Calculated properties

r2SCAN+rVV10 predicts that AlGaPbSe4 (space group P4/nbm) has an energy of formation of -0.8 eV/atom.